r2SCAN-D4//PBE0-D3(BJ) gives the gas-phase reaction RuCpMe(CO)2 → RuMe(CO)2 + Cp (remark: not checked against measurements) a bond strength as the dissociation enthalpy at T = 298 K of 400.1 kJ/mol.